Formula; Space group; Theory; Minimum optical phonon frequency ω_min at the Γ point (imaginary modes negative) [cm-1]
ordered ZnSe0.5Te0.5; Pm, No. 6; Stillinger-Weber (force field); 61.48